Simulation summary

| crystal | space group | functional | result |
|---|---|---|---|
| KIn2PuBr6 | R3 | r2SCAN+rVV10 shifted to the HSE06 gap | refractive index in the long-wavelength limit 1.87; electronic part of the relative permittivity (εel) 3.50; RI at 589 nm 1.92; zero-frequency electronic birefringence Δn(0) 0.030; birefringence at a wavelength of 589 nm 0.035; Abbe number (νd) 24 |
| Na3GaSe3 | P21/c | r2SCAN+rVV10 shifted to the HSE06 gap | refractive index along the b axis at 589 nm 2.23; 589 nm refractive index along an indicatrix axis inclined at 56° to a 2.26; refractive index n for 589 nm light polarised at 27° to the c axis 2.28 |
| RbNi3(CO3)4 | R32 | r2SCAN+U | net magnetization 0.25 Bohr magnetons per atom |
| Pd4AgAu2 | P1 | r²SCAN | plasma energy 3.68 eV; vF,rms 3.24 ×10⁵ m/s; ρλ 14.7 ×10⁻¹⁶ Ω m²; lowest Drude plasma frequency 3.20 eV; maximum plasma frequency 4.14 eV; product of resistivity and electron mean free path along the most favourable axis 12.1 ×10⁻¹⁶ Ω m² |
| Sr4SeBr6 | P42/nmc | r2SCAN+rVV10 | average QTAIM charge of Sr 1.59 e; average QTAIM charge of Se -1.47 e; average QTAIM charge of Br -0.81 e |
| LaMgNiCd | Cmc21 | r²SCAN | E_form -0.30 eV per atom |
| TiV2O6 | Cm | HSE | largest sphere-integrated V moment magnitude 0.77 μB |
| PrRh3B2 | P6/mmm | r²SCAN | CIE 1976 lightness 77; a* (CIELAB colour) 4; b* coordinate in CIELAB colour space 6; metric chroma C*ab 7 |